PET-OMat-S+D3(BJ) (machine-learned potential) predicts that ordered HfSn0.5Si0.5O4 in P-1 (biaxial ε∥ = -0.5%, (010) plane) has a volume of 11.1 Å³ per atom. optB88-vdW gives ordered Ge0.5Si0.5O2 in I41md a hole mass (harmonic mean over directions) of 1.341 m_e. GGA-PBEsol gives ordered Ge1.5Si1.5N4 in R3 (biaxial ε∥ = +1%, (10-10) plane) a mean electron mass of 0.34 electron masses. r²SCAN predicts that zinc-blende Si0.5Ge0.5 has a bulk modulus of 86 GPa.